DFT results

amorphous InGaZnO₄, O atom (neighbours Ga at 1.85 Å (which has 4 O), Zn at 1.89 Å (3 O), Zn at 1.97 Å (4 O); 2.65 Å from the defect) at interstitial H (charge 0; as H on metal; nearest metals Zn at 1.7 Å, Zn at 1.7 Å, Ga at 3.1 Å, Ga at 3.2 Å and Zn at 3.4 Å) / HSE06 on r²SCAN geometries (remark: a learned potential made the glass; the structure isn't a minimum in HSE06; this form is never the stable one in HSE06) / isotropic ¹⁷O hyperfine coupling -6.8 MHz / principal ¹⁷O hyperfine value (smallest in size) 13.6 MHz / principal ¹⁷O hyperfine value (middle in size) 13.7 MHz / principal ¹⁷O hyperfine value (largest in size) -47.5 MHz